[DD-PBE0 on HSE06 geometries] wurtzite GaN (P63mc), Ca on Ga's site next to Ge on Ga's site, charge +1, spin 1/2, about C1 symmetry, nucleus: Ga with 4 N at 1.92 to 1.96 Å, 1.96 Å from the atom with the most spin, the higher in isotropic coupling's size of 2 such (remark: the isotropic part lacks core polarization): isotropic ⁶⁹Ga hyperfine coupling a = -93.1 MHz, axial ⁶⁹Ga hyperfine coupling b (A∥ = a + 2b) = 1.76 MHz